Simulation summary

Ni3SnGe2 (P6/mmm) was studied in RPA@r2SCAN, where its enthalpy of formation equals -0.19 eV atom⁻¹. Within PET-OMat-S (machine-learned potential), SnCdCu2Se2Te2 (Fmm2) is found to have an enthalpy of formation of -0.29 eV atom⁻¹. Ga4AlAs3N2 (C2) was studied in r2SCAN+D4 (remark: doubtful: it includes the strain energy of another functional's geometry), where its enthalpy of formation equals -0.47 eV atom⁻¹. Within TM, Al3PtHf2 (Cmmm) is found to have an enthalpy of formation of -0.60 eV atom⁻¹. TiTa2V3C3 (P3m1) was studied in LDA, where its enthalpy of formation equals -0.54 eV atom⁻¹. Within r2SCAN+SOC, HgCd2Mg2Te5 (Imm2) (remark: doubtful: it includes the strain energy of another functional's geometry) is found to have an enthalpy of formation of -0.68 eV atom⁻¹. Within LDA, Sr4As2O (I4mm) (remark: doubtful: it includes the strain energy of another functional's geometry) is found to have an enthalpy of formation of -1.76 eV atom⁻¹. Cd3MgSTe3 (R3m) was studied in GGA-PBEsol, where its enthalpy of formation equals -0.52 eV atom⁻¹.